Formula, Space group, Method, Result
AuYSi, Immm, r²SCAN, volume-normalised absorption cross-section of a small spherical particle in water over 400–700 nm 19 μm²/μm³; volume-normalised absorption cross-section of a small spherical particle in water over 700–1350 nm 5.3 μm²/μm³
CsMn(CO3)2, P-1, r²SCAN+U, E(VB) − E(VB−1) in the spin channel of the valence-band maximum 0.37 eV